Compound; Space group; Functional; Density of states within about 0.2 eV of the Fermi level [states/eV per atom]
SnInSc6C2; Fm-3m; DFT-PBE; 0.357